At the G0W0 from r²SCAN level, Ca2TiNbO6 [P21/c] shows a quasiparticle band narrowing at the Fermi energy (G₀W₀ on top of r²SCAN) of 6 % and an occupied quasiparticle bandwidth from one-shot GW on r2SCAN of 0.68 eV.
According to G0W0 from r²SCAN, Sr4Ta3O10 (strontium tantalum oxide) [I4/mmm] has a quasiparticle band narrowing at the Fermi energy (G₀W₀ on top of r²SCAN) of 2 %, an occupied quasiparticle bandwidth from one-shot GW on r2SCAN of 1.40 eV and a G0W0 quasiparticle weight at the Fermi level (r2SCAN starting point) of 0.63.
At the G0W0 from r²SCAN level, Sb2O3Cl3 [R32] shows a quasiparticle band narrowing at the Fermi energy (G₀W₀ on top of r²SCAN) of -7 %, an occupied quasiparticle bandwidth from one-shot GW on r2SCAN of 0.81 eV and a G0W0 quasiparticle weight at the Fermi level (r2SCAN starting point) of 0.59.
At the G0W0 from r²SCAN level, Ba2MgTaO6 (barium magnesium tantalum oxide) [Fm-3m] shows a quasiparticle band narrowing at the Fermi energy (G₀W₀ on top of r²SCAN) of 5 %, an occupied quasiparticle bandwidth from one-shot GW on r2SCAN of 5.50 eV and a G0W0 quasiparticle weight at the Fermi level (r2SCAN starting point) of 0.46.